Simulation summary

Task: estimate the PBEsol result for the band of the Si-O stretch of O bonded to C and Si (mixed with the symmetric Si-O stretch of O bonded to two Si; O-C stretch of CH3 bonded to O; 2 modes per cell) at the reacting site after the step O-H* + Si(nPr)(OMe)3 → O-Si(OMe)3* + C3H8 on amorphous SiO2 with 4.1 OH/nm² (A_cell = 1.5 nm²) (remark: one small patch, and a learned potential made the glass; the product may have lower forms).
Answer: mean internuclear distance r of the bonds taking part in the stretch 1.639 Å